DFT results

RhKCs2F6 (Fm-3m) by vdW-DF3-opt2 (remark: doubtful: it includes the strain energy of another functional's geometry) -> enthalpy of formation -2.53 eV atom⁻¹
Pb7S2Se5 (C2/m), P atom occupying a S lattice site (P_S), 1 in 6 by DFT-HSE06 -> calculated maximum bandgap in the neighbourhood of the Fermi energy 0.700 eV, calculated HOMO-LUMO gap 0.000 eV
(110) Ag4AuBa5 surface (P4/mmm), 11.3 Å film by mBEEF -> near-Fermi-level density of states (DOS, window half-width ≈ 0.2 eV) 1.008 states/eV per atom
(100) Cr5W surface (C2/m), 8.6 Å film by DFT-r2SCAN -> mean distance to the closest neighbouring atom 2.386 Å, film thickness (nucleus to nucleus) 7.043 Å, shortest interatomic distance d_min 2.237 Å
L10 AlTi, Mn atom occupying an Al lattice site (Mn_Al), 1 in 16 by DFT-PBEsol -> substitution energy E_sub 0.63 eV
InBiTeS2 (Pm) by SCAN+rVV10 -> CBM effective mass 0.27 m_0
ordered Sn0.3125Ge0.3125Si0.375 (P1) by DFT-r2SCAN -> a 4.129 Å, b-axis length 7.204 Å, lattice parameter c 14.17 Å
Nb, thin film exposing the (111) face, about 11 Å thick, with W for the outermost Nb by TASK -> WF 4.80 eV
InZn2Ca2 (P4/mbm), Pb atom occupying an In lattice site (Pb_In), 1 in 6 by optPBE-vdW (remark: doubtful: it includes the strain energy of another functional's geometry) -> substitution energy E_sub 0.00 eV
(010) HgAg2GeSeTe3 surface (Cm), 8.9 Å film by DFT-HSE06 -> VBM depth below vacuum 5.78 eV
K5AuI4 (I4/mmm), (001) surface, 17.3 Å film by DFT-r2SCAN -> VBM depth below vacuum 5.43 eV
AlIn2N3 (Cm) by HSE03 -> calculated maximum bandgap in the neighbourhood of the Fermi energy 1.442 eV, calculated HOMO-LUMO gap 1.442 eV
Nb5Se4 (I4/m), Co substituting for Nb (12-fold site), 1 in 15 by DFT-HSE06 -> near-Fermi-level density of states (DOS, window half-width ≈ 0.4 eV) 0.399 states/eV per atom, electron spin polarization in an energy window around EF -1.68 %, total spin moment per cell 1.026 μ_B, largest on-site spin moment 1.852 μ_B
Na2H4AlO4Cl (P4/nmm), neutral Cl interstitial, 48-atom cell by PBEsol+D3(BJ) -> total spin moment per cell 1 μ_B, largest on-site spin moment 0.281 μ_B
Ta3Ti5C4 (R3m), neutral missing Ti atom (v_Ti) (site 3 of 3), 24-atom cell, from the pure elements by SevenNet-0 (machine-learned potential) -> energy of formation 4.32 eV
MnGeN2 (Pna2_1), Sb atom occupying a Ge lattice site (Sb_Ge), 1 in 8 by r2SCAN+rVV10 -> total spin moment per cell 0.969 μ_B, largest on-site spin moment 4.080 μ_B
(110) NiRu4Zr5 surface (P4/mmm), 9.1 Å film by r2SCAN+rVV10 -> near-Fermi-level density of states (DOS, window half-width ≈ 0.2 eV) 0.722 states/eV per atom
Mn7P4 (P-6m2) by OFR2 (remark: doubtful: it includes the strain energy of another functional's geometry) -> enthalpy of formation -0.51 eV atom⁻¹
B-Ta2O5 by DD-RSH-CAM -> calculated maximum bandgap in the neighbourhood of the Fermi energy 5.368 eV, calculated HOMO-LUMO gap 5.368 eV; vs experiment: Ta2O5 (phase not stated): band gap = 3.85 eV (crystalline)
corundum-type In2S3, Ti atom occupying an In lattice site (Ti_In), 1 in 16 by DFT-PBEsol -> calculated maximum bandgap in the neighbourhood of the Fermi energy 0.709 eV, calculated HOMO-LUMO gap 0.000 eV; vs experiment: undoped In2S3 (I41/amd): band gap = 2.1 eV
(001) Al5S8 surface (F-43m), 14.7 Å film by DFT-HSE06 -> WF 6.25 eV
Al3Ga4InSb8 (R3m) by DFT-HSE06 -> calculated maximum bandgap in the neighbourhood of the Fermi energy 0.761 eV, calculated HOMO-LUMO gap 0.761 eV
IrRhCoCu (P3m1) by DFT-PBEsol -> elastic modulus C12 179.9 GPa, elastic modulus C13 145.0 GPa, elastic modulus C33 422.5 GPa, elastic modulus C44 73.42 GPa, largest on-site spin moment 1.847 μ_B, ν (Hill average) 0.310
(001) Mo8WTa3 surface (Immm), 4.8 Å film by SCAN+rVV10 (remark: doubtful: it includes the strain energy of another functional's geometry) -> surface energy σ 4.02 J m-2